Computed values

D022 NbPd3 (I4/mmm), Si substituting for Pd (site 1 of 2), 16.7% Si
functional: HSE06
electronic density of states near the Fermi level (within about 0.4 eV): 0.477 states/eV per atom

B11 TiAg (P4/nmm), Ni substituting for Ag, 12.5% Ni
functional: AM05
electronic density of states near the Fermi level (within about 0.4 eV): 0.639 states/eV per atom

monoclinic SnIn6Ag2 (No. 8), point defect Sn_In^{0} (site 6 of 6), 27-atom supercell
functional: r2SCAN
electronic density of states near the Fermi level (within about 0.4 eV): 0.397 states/eV per atom

trigonal Ti4HfSe8Te2 (No. 164)
functional: r2SCAN+D3(BJ)
electronic density of states near the Fermi level (within about 0.4 eV): 0.364 states/eV per atom

hexagonal Pd6YCa (No. 187), point defect V_Pd^{0} (site 1 of 2), 24-atom supercell
functional: PBEsol
electronic density of states near the Fermi level (within about 0.4 eV): 0.691 states/eV per atom

MgScZr (P4/nmm)
functional: OFR2
electronic density of states near the Fermi level (within about 0.4 eV): 0.968 states/eV per atom

monoclinic CuIr5MoW5 (No. 6)
functional: SOGGA
electronic density of states near the Fermi level (within about 0.4 eV): 0.595 states/eV per atom

GdIrIn (P31m)
functional: PBEsol
electronic density of states near the Fermi level (within about 0.4 eV): 0.698 states/eV per atom
spin polarization P close to the Fermi level: -3.71 %
maximum local spin moment: 6.988 μB

rhombohedral Mo7Nb (No. 166), point defect Sc_Nb, 1/4 substitution
functional: HSE06
electronic density of states near the Fermi level (within about 0.4 eV): 0.398 states/eV per atom

monoclinic Pt2La2Ge3 (No. 11)
functional: optB86b-vdW
electronic density of states near the Fermi level (within about 0.4 eV): 0.429 states/eV per atom

cubic AlMn (No. 221), point defect Re_Al, 1/16 substitution
functional: PBEsol
electronic density of states near the Fermi level (within about 0.4 eV): 0.962 states/eV per atom
spin polarization P close to the Fermi level: -74.44 %
maximum local spin moment: 1.890 μB

cubic In4Ni4Ca3 (No. 217)
functional: HISS
electronic density of states near the Fermi level (within about 0.4 eV): 0.409 states/eV per atom

tetragonal Pd3Co (No. 139), point defect Pt_Pd (site 2 of 2), 1/24 substitution
functional: PBEsol
electronic density of states near the Fermi level (within about 0.4 eV): 1.291 states/eV per atom
spin polarization P close to the Fermi level: -49.49 %
total magnetic moment per cell: 22.97 μB
maximum local spin moment: 2.084 μB

tetragonal Sc4SiSe3 (No. 139), point defect V_Si^{0}, 32-atom supercell
functional: r2SCAN
electronic density of states near the Fermi level (within about 0.4 eV): 0.488 states/eV per atom

cubic Co5Hf (No. 216), point defect V_Co^{0} (16-fold site), 24-atom supercell
functional: MGGAC
electronic density of states near the Fermi level (within about 0.4 eV): 0.805 states/eV per atom
spin polarization P close to the Fermi level: -53.46 %
total magnetic moment per cell: 28.24 μB
maximum local spin moment: 1.882 μB

triclinic La6Ge2Te3S (No. 2), point defect V_La^{0} (next to 3 Ge and 3 Te), 36-atom supercell
functional: r2SCAN
electronic density of states near the Fermi level (within about 0.4 eV): 0.323 states/eV per atom

triclinic Zn9Cu3Mg (No. 2), point defect V_Zn^{0} (14-fold site), 26-atom supercell
functional: r2SCAN+D3(BJ)
electronic density of states near the Fermi level (within about 0.4 eV): 0.207 states/eV per atom

orthorhombic EuLiPSe4 (No. 40), point defect V_Eu^{0}, 28-atom supercell
functional: HSE06
electronic density of states near the Fermi level (within about 0.4 eV): 0.252 states/eV per atom
spin polarization P close to the Fermi level: 67.76 %
total magnetic moment per cell: 19 μB
maximum local spin moment: 6.662 μB

orthorhombic Cr4FeMgO8 (No. 44), point defect Fe_Cr^{0} (site 2 of 2), 28-atom supercell
functional: HSE06
electronic density of states near the Fermi level (within about 0.4 eV): 0.006 states/eV per atom
total magnetic moment per cell: 6 μB
maximum local spin moment: 4.133 μB

monoclinic Al5Mg7Ba (No. 8), point defect Al_i^{0}, 26-atom supercell
functional: HSE06
electronic density of states near the Fermi level (within about 0.4 eV): 0.324 states/eV per atom

rhombohedral Zr3Y5N8 (No. 166), point defect V_N^{0} (next to 3 Y and 3 Zr), 32-atom supercell
functional: HSE06
electronic density of states near the Fermi level (within about 0.4 eV): 0.203 states/eV per atom

Zr3Pt2AuAl3 (P31m), neutral Au-on-Zr antisite, 54-atom cell
functional: HSE06
electronic density of states near the Fermi level (within about 0.4 eV): 0.407 states/eV per atom

RhNiCuZn (F-43m)
functional: BLYP
electronic density of states near the Fermi level (within about 0.4 eV): 1.264 states/eV per atom

rock-salt TiC, point defect Co_Ti, 1/16 substitution
functional: optPBE-vdW
electronic density of states near the Fermi level (within about 0.4 eV): 0.254 states/eV per atom